[RPBE//r2SCAN+rVV10] initially bare NiAl(110), after adsorbing 1.1 H per nm², 0.92 nm² cell (remark: r2SCAN+rVV10 missed its lab check on level shifts): E_vac − EF = 4.57 eV, work function change relative to the unmodified surface = -0.05 eV
[HISS] near-interfacial V_O in an amorphous Al2O3/InGaZn4O7 bilayer, both layers amorphous, 5.0 Å into the amorphous InGaZn4O7 from interface 1, at a site bonded to 1 Ga + 3 Zn, Fermi level at the VBM of amorphous InGaZn4O7, against O2 molecules (remark: one site in one model; includes a wider rearrangement of the stack; a lower structure may be missing; not checked against measurements): formation energy for a defect charge of +2 = -1.64 eV